Computed values

formula  symmetry  theory  result
Y5In2Bi  I4/mcm  DFT (r2SCAN)  log moment slope with log volume 0.05; hydrostatic bulk modulus 57.0 GPa
Li5Ni3Mn2O10  P-1  r2SCAN+U  electron mass (at 16° from [101]) 3.5 m_e; electron mass (at 21° from the normal to the bc plane) 9.8 m_e; electron mass (at 25° from the normal to the ac plane) 40 m_e